Calculated properties

| Crystal | Space group | Functional | Hole mass (harmonic mean over directions) [m_e] |
|---|---|---|---|
| BeZn3SSe3 | P3m1 | r2SCAN+D4 | 0.400 |